{"formula": "InGaZnO₄ in the amorphous phase", "case": "O atom (bonded to 3 In and 1 Zn; 3.41 Å from the defect) at interstitial H (charge -1; as a hydroxyl; nearest metals Zn at 2.6 Å, Zn at 2.7 Å, In at 2.7 Å, Ga at 3.1 Å and Ga at 3.3 Å)", "xc": "LAK on r2SCAN geometries", "remark": "such values missed their lab check; a learned potential made the glass; metals trap two of the electrons, and in HSE06 such forms are almost never as stable as charge +1; includes a lasting rearrangement of the glass", "C_Q (e²qQ/h) of ¹⁷O [MHz]": 0.76}